Simulation summary

formula & case & functional & remark & result \\
\hline
gaseous MgCp(NCO) & name: (cyclopentadienyl)(isocyanato)magnesium & G0W0@ωB97X-D3(BJ)//ωB97X-D3(BJ) & - & binding energy of occupied level 1 (counted from the highest, with levels of like energy grouped) 9.4 eV \\
gaseous P(iPr)3 & name: triisopropylphosphine & G0W0@ωB97X-D3(BJ)//ωB97X-D3(BJ) & - & binding energy of occupied level 1 (counted from the highest, with levels of like energy grouped) 8.1 eV; binding energy of occupied level 2 (counted from the highest, with levels of like energy grouped) 10.3 eV; binding energy of occupied level 3 (counted from the highest, with levels of like energy grouped) 12.0 eV; binding energy of occupied level 4 (counted from the highest, with levels of like energy grouped) 12.4 eV; binding energy of occupied level 5 (counted from the highest, with levels of like energy grouped) 13.6 eV; binding energy of occupied level 6 (counted from the highest, with levels of like energy grouped) 13.8 eV \\
gaseous WBr3 & name: tungsten tribromide & G0W0@ωB97X-D3(BJ)//ωB97X-D3(BJ) & not checked against measurements & binding energy of occupied level 1 (counted from the highest, with levels of like energy grouped) 8.3 eV; binding energy of occupied level 2 (counted from the highest, with levels of like energy grouped) 9.4 eV; binding energy of occupied level 3 (counted from the highest, with levels of like energy grouped) 11.0 eV; binding energy of occupied level 4 (counted from the highest, with levels of like energy grouped) 11.4 eV; binding energy of occupied level 5 (counted from the highest, with levels of like energy grouped) 11.7 eV; binding energy of occupied level 6 (counted from the highest, with levels of like energy grouped) 12.2 eV \\